formula; symmetry; theory; energy spacing of the two uppermost valence bands [eV]
Cs2SiB4O9; C2; DFT (r2SCAN); 0.41
Sr3Zn2O4Cl2; I4/mmm; DFT (r2SCAN); 0.03
AgSc(SO4)2; C2/m; DFT (r2SCAN); 0.46
Cu2ZnSiTeS3; Cm; DFT (r2SCAN); 0.16
Li2O2; P-6m2; DFT (r2SCAN); 0.00
Rb4TlY3O8; R-3m; DFT (r2SCAN); 0.19
Li2In(HPO4)(PO4); P2_1; DFT (r2SCAN); 0.00
ZnP4O11; P-1; DFT (r2SCAN); 0.00
Tl2O; R-3m; r2SCAN+rVV10; 0.72
C14H19N3; P2_1; r2SCAN+rVV10; 0.07
C12H6N4O2S; P-1; r2SCAN+rVV10; 0.00
RaZr(PO4)2; C2/m; DFT (r2SCAN); 0.00
C12H30IKN6O6; R-3; r2SCAN+rVV10; 0.00
BPBr6; Pnma; r2SCAN+rVV10; 0.00
LiBeBO3; P-1; DFT (r2SCAN); 0.13
NaPbCuS2; P2/c; DFT (r2SCAN); 0.63
Ba2Bi2O2S3; C2/m; r2SCAN+rVV10; 0.98
C28H12F4I2N2; P-1; r2SCAN+rVV10; 0.14
BeAlH5; P2_1; DFT (r2SCAN); 0.39
CuInSeS; I2_12_12_1; DFT (r2SCAN); 0.01
Sr2AuAs; R-3m; r2SCAN+rVV10; 0.02
CdSb2S4; C2/m; r2SCAN+rVV10; 0.13
Na3Bi2SbS6; C2/m; DFT (r2SCAN); 0.37
RbLi2SeCl; I4mm; r2SCAN+rVV10; 0.22